Computed values

PET-MAD, in a cluster expansion on structures that the potential relaxed and DFT didn't gives Ca2YCu2Si2S [R-3m] (pair: Ca Y) (remark: not scaled to DFT) a DFT-scaled ordering energy (ML potential cluster expansion) of 40 meV atom⁻¹.